Computed values

r2SCAN + harmonic transition-state theory run on cubic Rh (rhodium) in Fm-3m, no. 225, migration of the F interstitial, in 1 bar HF + 1 bar H2, dilute limit assumed, compound phases excluded (remark: not checked against measurements) finished: log10 of the permeability in atoms/(m s) (100 °C) = -65.8, log10 of the permeability in atoms/(m s) (400 °C) = -28.7, log10 of the permeability in atoms/(m s) (800 °C) = -11.5
RPBE + harmonic transition-state theory on rescaled r2SCAN geometries and vibrations run on cubic W (tungsten) in Im-3m, no. 229, migration of the O interstitial, in 1 bar H2O + 1 bar H2, dilute limit assumed, compound phases excluded (remark: the same calculation in r2SCAN missed its lab check on diffusivities) finished: log10 of the permeability in atoms/(m s) (100 °C) = -28.1, log10 of the permeability in atoms/(m s) (400 °C) = -6.6, log10 of the permeability in atoms/(m s) (800 °C) = 3.6
r2SCAN + harmonic transition-state theory run on Mo in Im-3m, N migration by the interstitial mechanism, under 1 bar each of NH3 and H2, as if the solution stayed dilute and no compound formed (remark: this method missed its lab check on diffusivities) finished: log10 of the permeability in atoms/(m s) (100 °C) = -4.2, log10 of the permeability in atoms/(m s) (400 °C) = 8.3, log10 of the permeability in atoms/(m s) (800 °C) = 14.2
r2SCAN+rVV10 + harmonic transition-state theory on rescaled r2SCAN geometries and vibrations run on cubic RuSi (ruthenium monosilicide) in Pm-3m, no. 221, migration of the Cl interstitial, Cl2 pressure of 1 bar, dilute limit assumed, compound phases excluded (remark: not checked against measurements; the small cell strains the interstitial, raising its energy; the small cell strains the saddle, raising its energy) finished: log10 of the permeability in atoms/(m s) (100 °C) = -112.3, log10 of the permeability in atoms/(m s) (400 °C) = -54.4, log10 of the permeability in atoms/(m s) (800 °C) = -27.4